Simulation summary

AsGaY2N4 in No. 6 / DFT (PBEsol) (remark: doubtful) / hole mass (harmonic mean over directions) 0.954 m_e
beta-Zr2N2S / DFT (PBEsol) / hole mass (harmonic mean over directions) 0.453 m_e
monoclinic aluminum niobate, at the lattice parameters of GaNbO4 / SCAN / hole mass (harmonic mean over directions) 3.293 m_e
RbCs2I3 in No. 139 / WC / hole mass (harmonic mean over directions) 1.188 m_e